Simulation summary

Formula, Space group, Functional, Reciprocal of the direction-averaged inverse hole effective mass [m0], Largest normal-mode wavenumber at the simulation cell's Brillouin-zone center [1/cm], "E_mix (ref. Cs2KLa3Te6 and Cs2KLa3Se6, both C2/m) [meV/atom]"
La3KCs2Te3Se3, "P1, triclinic", DFT (r2SCAN), 0.709, 155.0, 7.160